Computed values

Calculations on a surface Ga atom (bonded to 3 F and 3 O; 1.5 Å below the adsorbate-free surface's top heavy atom) beside reacted SiMe3Cl (split into C3H9Si (on F) and Cl (on Ga)) on fluorinated β-phase Ga2O3(010) with terminal and bridging F densities of 2.9 and 8.7 per nm² (coverage 0.73 per nm²) with HSE06 ΔSCF on r²SCAN+rVV10 geometries (remark: its lab check passed, but had no case like this; the surface is metastable, as it has a lower form; other products may be lower) yield a Ga 2p3/2 BE shift from the substrate signal of -0.12 eV.
Calculations on a surface Ga atom (bonded to 2 As, and to O of the adsorbate; 0.6 Å below the adsorbate-free surface's top heavy atom) beside adsorbed atomic O on pristine GaAs(110) (coverage 0.74 per nm²) with PBEsol ΔSCF on r²SCAN+rVV10 geometries (remark: its lab check passed, but had no case like this; a bond of the surface opens) yield a Ga 2p3/2 BE shift from the substrate signal of 0.28 eV.